Calculated properties

1. GaSb/In0.8125Al0.1875Sb on In0.3125Ga0.6875Sb(001): HSE06 + spin-orbit coupling CBO (In0.8125Al0.1875Sb relative to GaSb) 0.159 eV, VBO (GaSb relative to In0.8125Al0.1875Sb) 0.0338 eV, calculated Eg(GaSb) 0.296 eV, calculated Eg(In0.8125Al0.1875Sb) 0.489 eV
2. Si0.4375Ge0.5625/Si0.71875Ge0.28125 heterojunction on a (001) Si0.71875Ge0.28125 substrate: HSE06 + spin-orbit coupling CBO (Si0.71875Ge0.28125 relative to Si0.4375Ge0.5625) -0.147 eV, VBO (Si0.4375Ge0.5625 relative to Si0.71875Ge0.28125) 0.290 eV, calculated Eg(Si0.4375Ge0.5625) 0.868 eV, calculated Eg(Si0.71875Ge0.28125) 1.01 eV
3. In0.3125Ga0.6875Sb/In0.625Al0.375Sb heterojunction on a (001) InAs0.375Sb0.625 substrate: HSE06 + spin-orbit coupling (remark: a layer has next to no gap) CBO (In0.625Al0.375Sb relative to In0.3125Ga0.6875Sb) 0.504 eV, VBO (In0.3125Ga0.6875Sb relative to In0.625Al0.375Sb) 0.226 eV, calculated Eg(In0.3125Ga0.6875Sb) 0.0412 eV, calculated Eg(In0.625Al0.375Sb) 0.772 eV
4. InP/AlAs heterojunction on a (001) In0.75Ga0.25P substrate: HSE06 + spin-orbit coupling CBO (AlAs relative to InP) 0.309 eV, VBO (InP relative to AlAs) 0.101 eV, calculated Eg(InP) 1.41 eV, calculated Eg(AlAs) 1.82 eV